Zr6CrSn2 (P-62m) | r²SCAN | maximum sphere-projected spin moment 2.74 Bohr magnetons
Y3Ru2Ga4 (No. 12) | r²SCAN | free-carrier plasma energy without interband screening 2.55 eV | minimum unscreened plasma energy over polarizations 2.08 eV | energy of the lowest plasmon mode 14.56 eV | plasmonic figure of merit −ε′/ε″ at 633 nm 0.03 | solar absorptivity of the opaque material 44 % | fraction of daylight transmitted by a 10-nm-thick film 28 %
Y2OS (P4/nmm) | r²SCAN | Y 4d projected DOS at the Fermi level (states/eV per Y atom) 0.17 | O 2p projected DOS at the Fermi level (states/eV per O atom) 0.033 | S 3p projected DOS at the Fermi level (states/eV per S atom) 0.008
HfCrAl5 (No. 123) | r²SCAN | Hf 5d projected DOS at the Fermi level (states/eV per Hf atom) 0.61 | Cr 3d projected DOS at the Fermi level (states/eV per Cr atom) 0.71 | Al 3p projected DOS at the Fermi level (states/eV per Al atom) 0.20
Ce4Te3S4 (No. 12) | r2SCAN+rVV10 shifted to the HSE06 gap | refractive index n along [010] at λ = 589 nm 2.44 | principal index of refraction at λ = 589 nm with vibration direction 50° from c 2.50 | refractive index for 589 nm light polarised at an angle of 39° to the a-axis 2.73
AgCrOF4 (No. 2) | r2SCAN+U | elastic stiffness constant C24 -0.8 GPa | elastic stiffness constant C25 1.0 GPa | elastic stiffness constant C26 -8.0 GPa | elastic stiffness constant C34 4.4 GPa | elastic stiffness constant C35 8.8 GPa | elastic stiffness constant C36 -5.2 GPa
BaMgNiF7 (No. 14) | r2SCAN+U | distance to the convex hull 26 meV/atom | calculated density 4.66 g/cc
Sc2TiRu5Si2 (No. 127) | r²SCAN | reflectivity for light of wavelength 450 nm 52 % | reflectivity for light of wavelength 550 nm 52 % | reflectivity for light of wavelength 633 nm 50 % | reflectivity for light of wavelength 650 nm 50 %
FeOCl-type TiNI | r2SCAN+rVV10 | elastic stiffness constant C11 180 GPa | elastic stiffness constant C12 51.6 GPa | elastic stiffness constant C13 12.3 GPa | elastic stiffness constant C22 192 GPa | elastic stiffness constant C23 14.4 GPa | elastic stiffness constant C33 38.0 GPa
NiPt5Sb (No. 123) | r²SCAN | Ni-site μ_spin magnitude (incl. SOC) 1.04 Bohr magnetons
RbRa2Ni2F9 (No. 160) | r2SCAN+U | cell volume per atom 15 Å³/atom
ZrNF (No. 14) | GW (G₀W₀@r2SCAN) | calculated energy band gap 3.5 eV
V2Mo2Al (C2/m) | r²SCAN | V 3d electron count per atom (filled states) 3.9 | DOS-weighted average of E − EF over occupied V 3d states -1.47 eV | Mo 4d electron count per atom (filled states) 5.3 | DOS-weighted average of E − EF over occupied Mo 4d states -2.59 eV | Al 3p electron count per atom (filled states) 2.5 | DOS-weighted average of E − EF over occupied Al 3p states -3.19 eV
Sr2ZnBiSb (Cmc21) | HSE | calculated Eg (direct) 0.80 eV | calculated energy gap including spin-orbit interaction 0.42 eV | calculated smallest direct gap including spin–orbit coupling (SOC) 0.44 eV
CsNa2Be6(BO3)5 (No. 5) | r²SCAN | electron DOS mass mde 0.58 m₀ | effective conduction band density of states (300 K) 1.1e+19 cm⁻³ | E_CB2 − E_CB1 1.05 eV | effective mass of a hole (m*h) 11 m₀ | mdh* 9.4 m₀ | NV (300 K) 7.3e+20 cm⁻³
TiTaPdAu (P4mm) | r²SCAN | cell volume per atom 17 Å³/atom
CaTi8Se16 (P-3m1) | r2SCAN+rVV10 | cell volume per atom 23 Å³/atom
Ca3Mg7Sn4 (No. 12) | r²SCAN | Bader volume averaged over Ca sites 16.3 Å3 | Bader volume averaged over Mg sites 12.3 Å3 | Bader volume averaged over Sn sites 56.5 Å3
ScRh6SiP3 (P-6) | r²SCAN | Sc 3d projected DOS at the Fermi level (states/eV per Sc atom) 0.53 | Rh 4d projected DOS at the Fermi level (states/eV per Rh atom) 0.69 | Si 3p projected DOS at the Fermi level (states/eV per Si atom) 0.21 | P 3p projected DOS at the Fermi level (states/eV per P atom) 0.31
MgV3O6 (No. 1) | r2SCAN+U | Bader volume averaged over Mg sites 4.9 Å3 | Bader volume averaged over V sites 7.9 Å3 | Bader volume averaged over O sites 13.9 Å3
SrNiP2O7 (No. 14) | r2SCAN+U | Ni 3d electron count per atom (filled states) 8.2 | Ni 3d-band center vs. VBM (occupied states) -2.31 eV | P 3p electron count per atom (filled states) 1.1 | P 3p-band center vs. VBM (occupied states) -5.29 eV | O 2p electron count per atom (filled states) 5.1 | O 2p-band center vs. VBM (occupied states) -2.90 eV
CaLa5Ir4 (C2/m) | r²SCAN | elastic stiffness constant C44 8.4 GPa | elastic stiffness constant C55 12.7 GPa | elastic stiffness constant C66 45.8 GPa | elastic stiffness constant C15 6.4 GPa | elastic stiffness constant C25 7.2 GPa | elastic stiffness constant C35 2.9 GPa
ordered TlIn0.5Ga0.5Se2 (No. 82) | r2SCAN+rVV10 | distance to the convex hull 64 meV/atom | cohesive energy 3.25 eV per atom | calculated density 6.50 g/cc | formation energy per atom including spin-orbit coupling -0.568 eV per atom
Ba3ZnSb2O9 (No. 164) | HSE | calculated energy band gap 1.9 eV
ordered ScTa0.5Nb0.5Ge (No. 115) | r²SCAN | ε2 at 0.5 eV excluding the intraband (Drude) term 36 | ε2 at 0.75 eV excluding the intraband (Drude) term 22 | ε2 at 1 eV excluding the intraband (Drude) term 18 | ε2 at 1.25 eV excluding the intraband (Drude) term 20 | ε2 at 1.5 eV excluding the intraband (Drude) term 23 | ε2 at 2 eV excluding the intraband (Drude) term 20
KTlPbO2 (No. 12) | HSE | calculated Eg (direct) 2.13 eV | calculated energy gap including spin-orbit interaction 1.88 eV | calculated smallest direct gap including spin–orbit coupling (SOC) 2.10 eV
ScMoMn4 (F-43m) | r²SCAN | ε2 at 0.5 eV excluding the intraband (Drude) term 60 | ε2 at 0.75 eV excluding the intraband (Drude) term 44 | ε2 at 1 eV excluding the intraband (Drude) term 39 | ε2 at 1.25 eV excluding the intraband (Drude) term 34 | ε2 at 1.5 eV excluding the intraband (Drude) term 31 | ε2 at 2 eV excluding the intraband (Drude) term 26
TiTaMn2 (No. 123) | r²SCAN | real part of the relative permittivity at 633 nm 18 | imaginary permittivity ε″ at 633 nm 25
Ba2La2Se5 (No. 64) | r2SCAN+rVV10 shifted to the HSE06 gap | index of refraction along a at a wavelength of 589 nm 2.71 | refractive index n along [010] at λ = 589 nm 2.82 | refractive index at 589 nm for light polarized along c 2.81
Ti12Zn3Sb (No. 47) | r²SCAN | density of states at the Fermi level with spin-orbit coupling 0.73 per eV per atom
Tl3UNp2Te6 (C2/m) | r2SCAN+rVV10 shifted to the HSE06 gap | RI (long-wavelength limit) 3.09 | optical dielectric constant 9.57 | RI at 589 nm 3.39 | optical birefringence (λ → ∞) 0.369 | birefringence Δn at 589 nm 0.435 | energy at which direct absorption first reaches 1 per micrometre 1.39 eV
La2ScIr3Ge4 (No. 115) | r²SCAN | Ir 5d electron count per atom (filled states) 8.1 | DOS-weighted average of E − EF over occupied Ir 5d states -2.74 eV | Ge 4s electron count per atom (filled states) 1.4 | DOS-weighted average of E − EF over occupied Ge 4s states -9.03 eV | Ge 4p electron count per atom (filled states) 2.9 | DOS-weighted average of E − EF over occupied Ge 4p states -3.28 eV